Calculated properties

Crystal	Theory	Remark	Griffith work of fracture to the crystal's plain, relaxed surfaces [J m⁻²]
Σ43 (761)[-111] symmetric tilt grain boundary in bcc Ta	DFT-r2SCAN	not checked against measurements; may depend on the cell's size	4.43